Simulation summary

bixbyite In2O3 (space group Ia-3), N on O's site next to N on O's site, charge +2, spin 1, about C2 symmetry, nucleus: O with 4 In at 2.16 to 2.23 Å, 2.83 Å from the atom with the most spin, mean of 2 alike; HSE06 hybrid DFT; ¹⁷O HFC principal value A_ii (lowest in magnitude) -4.25 MHz; ¹⁷O HFC principal value A_ii (second largest in magnitude) -5.62 MHz; ¹⁷O HFC principal value A_ii (greatest in magnitude) -9.47 MHz; core correction A_1c to the ¹⁷O Fermi-contact hyperfine coupling 1.62 MHz
amorphous Ga-Zn mixed oxide with a molar Ga-to-Zn ratio of 1:5, Zn atom (bonded to 5 O; 3.40 Å from the defect) at interstitial H (charge -1; as a hydroxyl; nearest metals Zn at 2.5 Å, Zn at 2.6 Å, Zn at 2.7 Å, Zn at 2.8 Å and Zn at 2.9 Å); r2SCAN meta-GGA (remark: such values missed their lab check; a learned potential made the glass; metals trap two of the electrons, and in HSE06 such forms are almost never as stable as charge +1; includes a lasting rearrangement of the glass; the sign means little, as η is near 1); ⁶⁷Zn quadrupole coupling C_Q (eQV_zz/h) -19.4 MHz; η_Q 0.95
amorphous In-Ga oxide (In:Ga = 1:1), Ga atom (bonded to 4 O; 2.90 Å from the defect) at an O vacancy (charge +2; the missing O was bonded to 1 In and 2 Ga; nearest metals In at 2.4 Å, Ga at 2.9 Å, In at 3.3 Å, Ga at 3.4 Å and Ga at 3.5 Å); LAK on r²SCAN geometries (remark: such values missed their lab check; a learned potential made the glass; includes a lasting rearrangement of the glass); ⁷¹Ga quadrupole coupling constant (C_Q) 26.3 MHz
amorphous In-Ga-Zn oxide (In:Ga:Zn = 2:1:1), O atom (neighbours Ga at 1.85 Å (which has 4 O), Zn at 1.91 Å (4 O), In at 2.23 Å (5 O), In at 2.24 Å (6 O); 3.13 Å from the defect) at an O vacancy (charge +2; the missing O was bonded to 1 In and 2 Ga; nearest metals Ga at 1.7 Å, Ga at 2.2 Å, In at 2.3 Å, Zn at 3.1 Å and In at 3.3 Å); HSE06 on r²SCAN geometries (remark: such values missed their lab check; a learned potential made the glass; includes a lasting rearrangement of the glass; the sign means little, as η is near 1); ¹⁷O quadrupolar coupling constant C_Q 0.93 MHz; η_Q 0.96
vapor-phase elimination of atomic Cl from MoF₂Cl₄ to give MoF₂Cl₃; CCSD(T)//ωB97X-D3(BJ) (remark: not checked against measurements; some of this molecule's thresholds have a large triples correction); bond dissociation energy (BDE) at 0 K 1.46 eV
disilicon dinitride oxide (Si₂N₂O), recoiling N atom, sinoite phase, lattice parameters c < b < a, knock-on atom bound to 3 Si, supercell of 200 atoms at 0 K, launched with 20.6 eV in the [-0.82 0.89 1] direction, 38° from head-on toward a bonded neighbour, O atom 2.5 Å ahead and 1.0 Å off the launch line, single run; RPBE on r²SCAN geometries (remark: not checked against measurements); stored defect energy after relaxation 9.63 eV
clean rutile SnO₂(110) surface, surface O atom (bonded to H and 2 Sn; level with the adsorbate-free surface's top heavy atom) beside reacted acetylacetone (enol) (split into C5H7O2 (on Sn) and H (on O)), areal coverage of 0.78 per square nanometer; PBEsol ΔSCF on r²SCAN+rVV10 geometries (remark: its lab check passed, but had no case like this; other products may be lower); O 1s binding energy (referenced to the vacuum level of the adsorbate-free surface, calibrated to one measured line) 538.36 eV; XPS chemical shift of O 1s from the substrate component 1.53 eV
HCl attack on a GeH₂(OH)-SeGeH₃ cluster representing GeSe with Ge–Se bond rupture in aqueous medium, 3 extra explicit H2O, [preassociated etchant] = 1 M, associative mechanism; LC-ωPBE-D3(BJ)/SMD//B3LYP-D4 (remark: this method missed its lab check); effective activation Gibbs energy at 25 °C (maximum rise above the lowest preceding minimum, reactants included) 56.1 kJ mol⁻¹; log₁₀(k_TST/s⁻¹) per bond (25 °C, [preassociated etchant] = 1 M) 3.0
gaseous SnEt, name: ethyltin; binary-encounter-Bethe (BEB) theory on G0W0 levels//ωB97X-D3(BJ) (remark: not checked against measurements); electron-impact ionisation rate coefficient for Maxwellian electrons at kT = 2 eV 1.5e-15 m³/s; electron-impact ionisation rate coefficient for Maxwellian electrons at kT = 3 eV 6.9e-15 m³/s; electron-impact ionisation rate coefficient for Maxwellian electrons at kT = 5 eV 2.9e-14 m³/s; electron-impact ionisation rate coefficient for Maxwellian electrons at kT = 10 eV 1.1e-13 m³/s
hydroxylated α-Al₂O₃(0001) surface bearing 15.3 bridging OH per nm², reaction O-SiH(NMe2)2* + H2O → O-SiH(NMe2)(OH)* + HNMe2 (co-reactant's ligand exchange; following O-H* + SiH(NMe2)3 → O-SiH(NMe2)2* + HNMe2; the grafted Si is bonded to one O of the surface), 1.37 nm² surface cell; transition-state theory on HSE06-D3(BJ)//r²SCAN+rVV10 (remark: r2SCAN+rVV10 missed its lab check on barriers; a higher saddle may lie on the way); base-10 logarithm of the forward reaction rate (s⁻¹ per vacant site) for the gaseous reactant at 1 Torr and 100 °C -16.9; base-10 logarithm of the forward reaction rate (s⁻¹ per vacant site) for the gaseous reactant at 1 Torr and 200 °C -12.9; base-10 logarithm of the forward reaction rate (s⁻¹ per vacant site) for the gaseous reactant at 1 Torr and 300 °C -10.3; base-10 logarithm of the forward reaction rate (s⁻¹ per vacant site) for the gaseous reactant at 1 Torr and 400 °C -8.5; log10(k_f/s⁻¹) at 100 °C starting from the adsorbed pre-reaction complex -14.6; log10(k_f/s⁻¹) at 200 °C starting from the adsorbed pre-reaction complex -9.0
amorphous In-Ga-Zn oxide (In:Ga:Zn = 3:2:1), In atom (bonded to 4 O; to 5 O without the defect; 2.46 Å from the defect) at an O vacancy (charge +2; the missing O was bonded to 4 In; nearest metals In at 2.3 Å, In at 2.5 Å, In at 2.6 Å, In at 2.9 Å and In at 3.2 Å); r2SCAN meta-GGA (remark: not checked against measurements; a learned potential made the glass; without the cell's charged background, about 0.2 eV higher per unit of positive charge; with the core hole its sign may differ); In 1s binding energy shift without final-state effects, relative to the In average in the defect-free film 0.34 eV; initial-state chemical shift of the In 1s XPS binding energy from the same atom's defect-free value 0.59 eV
(111) face of bare gold, ordered monolayer of the alcohol C18H38O (R-OH → RO* + ½ H2, R = octadecyl), areal density 5.49 nm⁻², 2-molecule supercell; rev-vdW-DF2 (remark: not checked against measurements; without the herringbone reconstruction); SAM formation energy per molecule vs the unfunctionalized surface and gas-phase precursor (negative if exothermic) -0.63 eV; energy change per unit area on reaction of the gas with the uncoated surface (negative if energy is released) -3.5 eV/nm²; bare-surface work function Φ_0 5.48 eV
H-terminated Ge(100)-(2×1) (one H on each dimer atom) after adsorption of 18.8 O per nm², reaction H2O(g) → O(surface) + H2(g), surface unit cell of 1.28 nm²; HSE06//r²SCAN+rVV10 (remark: r2SCAN+rVV10 missed its lab check on metals; a rebuilt layer, which a real surface needn't reach); mean energy of reaction for building up this coverage from zero 0.04 eV
the product complex of the gas-phase protolysis Ru(Me-amd)2(CO)2 + HCl → Ru(Me-amd)Cl(CO)2 + HMe-amd, singlet; HMe-amd: N,N'-dimethylacetamidine, Me-amd: N,N'-dimethylacetamidinate; ωB97X-D3(BJ); molar entropy at 298 K and 1 bar referenced to the isolated reactants -158.7 J/(mol K); Hirshfeld charge of the first reactant fragment 0.26 e
non-crystalline In–Ga–Zn oxide with [In]:[Ga]:[Zn] = 4:1:1, O atom (neighbours In at 2.02 Å (which has 5 O), In at 2.03 Å (6 O), Zn at 2.09 Å (5 O); 3.99 Å from the defect) at an O vacancy (charge +2; the missing O was bonded to 4 In; nearest metals In at 2.0 Å, In at 2.6 Å, In at 2.6 Å, In at 2.7 Å and In at 3.6 Å); r2SCAN meta-GGA (remark: such values missed their lab check; a learned potential made the glass; includes a lasting rearrangement of the glass; the sign means little, as η is near 1); ¹⁷O quadrupolar coupling constant C_Q -3.78 MHz; η_Q 0.98
bare (101̄0) β-Si₃N₄, Hf atom (bonded to 4 N, and to N of the surface) of intact adsorbed Hf(NMe2)4, areal coverage of 0.76 per square nanometer; HSE06 ΔSCF on r²SCAN+rVV10 geometries (remark: not checked against measurements; at best metastable, as a reacted form is lower; a bond of the surface opens; less sure, as electrons probably drifted into a level that the hole pulls down; less sure for a transition metal in a compound); Hf 4f7/2 BE shift vs. Hf coordinated by 4 N in a free TDMAH molecule 2.53 eV
titanium trialuminide (TiAl₃) (space group I4/mmm, #139), rhenium-for-titanium substitution (Re_Ti); PBEsol on r²SCAN geometries (remark: not checked against measurements); Re impurity formation energy, referenced to bulk Re and bulk Ti 0.60 eV
amorphous Ga-Zn mixed oxide with a molar Ga-to-Zn ratio of 1:1, Zn atom (bonded to 3 O; to 4 O without the defect; 1.61 Å from the defect) at an O vacancy (charge 0; the missing O was bonded to 1 Ga and 3 Zn; nearest metals Zn at 1.5 Å, Zn at 1.6 Å, Zn at 1.9 Å, Ga at 1.9 Å and Zn at 3.7 Å); LAK on r²SCAN geometries (remark: such values missed their lab check; a learned potential made the glass); ⁶⁷Zn quadrupole coupling C_Q (eQV_zz/h) -17.1 MHz
(2×1)-reconstructed Si₀.₅Ge₀.₅(100) surface with each dimer atom terminated by one fluorine atom, etch step F2(g) → F (on a further Ge and a further Si) + F (on the site's neighbour Si), with the surface's Ge-Si parted (the first reaction of F2 near the Ge-Si back bond of (*Ge)(*Si)(*SiF)GeF), at a site with one Ge that starts bonded to F at 1.75, Si at 2.40, Si at 2.47 and Ge at 2.44 Å, 1.22 nm² cell; r²SCAN+rVV10 (remark: one random arrangement of the alloy; the saddle may be that of another motion); zero-point contribution to the activation barrier measured from the adsorbed reactant -0.01 eV; zero-point vibrational energy (ZPVE) contribution to the transition state energy relative to isolated reactants 0.01 eV
non-crystalline In–Ga–Zn oxide with [In]:[Ga]:[Zn] = 2:1:3, O atom (bonded to 3 In and 1 Zn; 2.77 Å from the defect) at an O vacancy (charge 0; the missing O was bonded to 2 In and 2 Zn; nearest metals Zn at 1.4 Å, In at 1.8 Å, Zn at 1.9 Å, In at 2.5 Å and In at 3.5 Å); r2SCAN meta-GGA (remark: not checked against measurements; a learned potential made the glass; with the core hole its sign may differ); O 1s binding energy shift without final-state effects, relative to the O average in the defect-free film -0.31 eV; initial-state chemical shift of the O 1s XPS binding energy from the same atom's defect-free value -0.12 eV
amorphous InGaZnO₄ surface model (OH coverage = 6.9 nm⁻²), band of the bend of OH bonded to two Zn (mixed with the bend of OH bonded to Ga and Zn; the higher in wavenumber of 2 such; 2 modes per cell) at the reacting site after the step O-H* + O-AlCl2* → (O)2AlCl* + HCl (earlier: AlCl3 monomer binds at O-H and loses Cl as HCl), 1.2 nm² supercell; GGA-PBEsol (remark: not checked against measurements; one small patch, and a learned potential made the glass; other bonds also changed, which the equation doesn't show; the product may have lower forms; rough, from few k-points); in-plane IR intensity per cell (x + y) 200 km/mol
CHCCCH adsorbate on Ir(100); rev-vdW-DF2; change in zero-point energy upon adsorption 0.05 eV; net Bader charge of the adsorbate -0.56 e; change in work function due to adsorption of one adsorbate per 1.19 nm² -0.56 eV; highest-frequency harmonic mode of the adsorbate 3017 cm⁻¹
gas-phase protolysis MoO2(acac)2 + CH3CH(CH3)OH → MoO2(CH3CH(CH3)O)(acac) + Hacac, Hacac: acetylacetone (enol), acac: acetylacetonate; ωB97X-D3(BJ); Mo–O interatomic distance for the bond that reacts in the first reactant 2.00 Å; Mayer bond index for the Mo-O bond that reacts in the first reactant 0.95; Hirshfeld atomic charge on molybdenum in reactant 1 0.93 e; length of the reacting H–O bond in the second reactant 0.96 Å; MBO(H–O) for the reacting bond in the second reactant 0.98
ordered AlSb₀.₅As₀.₅ (space group P4̄m2, #115), lithium-for-aluminum substitution (Li_Al), atomically ordered alloy; r²SCAN+rVV10 with HSE06 band edges (remark: spin-orbit coupling matters here, and is left out); (−/2−) charge transition level above the VBM 0.83 eV; (−/2−) charge transition level below the CBM 0.50 eV
interstitial O near the interface in model 2 of a-SiO₂ on a-InGaZnO₄, 1.1 Å deep in the a-SiO₂ layer measured from interface 2, with bonds to 1 In and 1 O when charged +1, and to 3 In when charged -2; HSE06 hybrid DFT (remark: one site in one model; a metastable level; the glass itself may hold the carrier; includes a wider rearrangement of the stack; the defect moves or rebonds away from this site; not converged with the cell's size; this method missed its lab check; includes rebonding); offset ΔQ of the potential energy minima in the configuration coordinate diagram, 0/-1 32.2 amu^½ Å
monoclinic HfO2 (space group P21/c), Nb on Hf's site next to a vacancy of O, charge -2, spin 1/2, on the O site with 4 Hf at a mean 2.20 Å, about C1 symmetry, nucleus: Nb with 6 O at 2.08 to 2.36 Å, part of the defect and with the most spin; HSE06 hybrid DFT (remark: transition-metal guests' couplings missed their lab check; much of the isotropic part may be the PAW potential's error; the PAW potential put a test molecule's isotropic part far off; the orbital term is left out, and may be large); ⁹³Nb HFC principal value (smallest in magnitude) -104 MHz; principal component of A(⁹³Nb) with the second-largest absolute value -147 MHz; largest-magnitude principal value of the ⁹³Nb hyperfine tensor -337 MHz; A_iso,core(⁹³Nb) -43.2 MHz
Mg,Nb-codoped polar orthorhombic HfO₂ (Pca2₁) with 6.25% Mg and 12.5% Nb on the cation sites, stress-free boundary conditions, one quasirandom Hf₂₆Nb₄Mg₂O₆₄ simulation cell, whole-cell polarization switching that swaps polar and spacer layers; r²SCAN+rVV10 (remark: this method missed its lab check; real films switch at far lower fields); E_c,int from the path's maximum slope, forward direction 10.5 MV/cm; E_c (intrinsic, max. path slope, backward) 12.2 MV/cm
aqueous conversion of [Ru(C4H3O6)(OH)(H2O)2] (octahedral, triplet, ligand bound by 1 alcohol O and 2 carboxyl O, protonated at alcohol O) to [Ru(C4H4O6)(OH)2(H2O)] (trigonal bipyramidal, singlet, ligand bound by 1 alcohol O and 1 carboxyl O, protonated at alcohol O and carboxyl O), balanced by liquid water; ligand, in any protonation state: L-tartrate; r²SCAN-D4/SMD//B3LYP-D4 with no outer waters (remark: not checked against measurements); standard Gibbs free energy change at 25 °C 29.0 kJ mol⁻¹
ordered In₀.₂₅Al₀.₇₅As (space group P4̄3m, #215), chromium-for-indium substitution (Cr_In), atomically ordered alloy; r²SCAN with HSE06 band edges (remark: this method missed its lab check on levels); ZPL (h⁺ capture at q = -1) 1.21 eV; relaxation energy for hole capture in charge state -1 0.16 eV; mean energy of the phonons coupled to hole capture by a centre of charge -1 29 meV; Huang–Rhys factor (lower bound) for hole capture in the -1 charge state 5.5; classical hole capture barrier from the configuration coordinate diagram (initial charge -1) 1.76 eV; emission bandwidth at room temperature for hole capture by a center of charge -1 0.22 eV
rearranged configuration of clean monoclinic ZrO₂(001) after F-for-O substitution (2.8 O nm⁻², 2 F per O), surface unit cell of 1.07 nm²; r²SCAN+rVV10; ΔV_vac relative to the unmodified surface, referenced to the bulk-like potential in the slab interior 0.04 eV
RuAl (space group Pm-3m), Ti-O pair (Ti on Al's site and interstitial O), CsCl type structure, 108-site supercell, 3.43 Å apart, sharing no host neighbours, O beside 2 Al and 2 Ru; r2SCAN meta-GGA; change in relaxation volume upon pair formation 0.0 Å³; maximum displacement d_max of the host atoms 0.33 Å; q_Bader(Ti) 1.46 e; minimum Ti-Ru distance 2.56 Å; offset Δr(Ti) from the lattice site 0.07 Å; q_Bader(O) -1.42 e
diffusion of the interstitial B along the coincidence interface of RuAl(110) with Ti-terminated TiN(111), 13:21 lattice match, 11.3° rotation, strains of 1.7% and -1.2% in TiN; r2SCAN meta-GGA (remark: this method missed its lab check; an idealized interface); migration energy barrier in the [001] direction 2.04 eV; migration energy barrier in the [11̄0] direction 2.04 eV; minimum migration barrier over directions, relative to the bulk value 0.67 eV; migration barrier in the easiest direction minus the bulk's, plus the segregation energy -0.38 eV